{"compound": "rhombohedral ZnInGaO4", "space_group": "R3m, no. 160", "system": "As_Ga center, ordered structure, neutral charge state", "method": "r²SCAN", "As off-site displacement Δr [Å]": 0.08}
{"compound": "alpha-Ga2O3", "space_group": "R-3c", "system": "As on Ga's site, charge +2", "method": "r²SCAN", "As off-site displacement Δr [Å]": 0.14}